Simulation summary

Task: estimate the r²SCAN+U result for CuMg₃₀MnO₃₂ (P4/mmm).
Answer: average volume per atom 9.3 Å^3/atom

Q: What does r2SCAN give for SSiTh₂ (I4₁/amd)?
A: The average volume per atom is 25.7 Å^3/atom.

Task: estimate the r2SCAN result for Ni₂SbSc₅ (I4/mcm).
Answer: average volume per atom 19.8 Å^3/atom

Q: What does r2SCAN give for Y6CoBi2 (P-62m)?
A: The average volume per atom is 28.1 Å^3/atom.

Q: What does HSE06+D3 give for Cu₂MgS₂Se₂Si (C2)?
A: The average volume per atom is 19.6 Å^3/atom.

Task: estimate the rev-vdW-DF2 result for Sr2PtGa (R3m).
Answer: average volume per atom 33.0 Å^3/atom

Task: estimate the HSE06 result for CoO₈Ta₂Zn₂ (C2/c).
Answer: average volume per atom 11.3 Å^3/atom

Task: estimate the r2SCAN result for ytterbium(II) fluoride (YbF₂) (P4₂/mnm) (ISPIN = 1).
Answer: average volume per atom 16.9 Å^3/atom

Q: What does HSEsol give for GeS₄Zn₂ (I4̄2m)?
A: The average volume per atom is 20.8 Å^3/atom.

Task: estimate the r2SCAN result for Sr3Ga4Ge4 (C2/m).
Answer: average volume per atom 23.6 Å^3/atom

Q: What does r2SCAN give for AlNb₅ (Cmmm)?
A: The average volume per atom is 17.6 Å^3/atom.

Q: What does r2SCAN give for Pt3S2 (R32)?
A: The average volume per atom is 17.1 Å^3/atom.

Q: What does r2SCAN give for BiInTi₆ (Pm3̄)?
A: The average volume per atom is 18.7 Å^3/atom.

Task: estimate the r2SCAN result for BaGaPd (Pnma).
Answer: average volume per atom 26.1 Å^3/atom

Task: estimate the r2SCAN result for ScHfSb (P4/nmm).
Answer: average volume per atom 22.9 Å^3/atom

Task: estimate the r2SCAN result for GePdV₆ (Pm3̄).
Answer: average volume per atom 13.8 Å^3/atom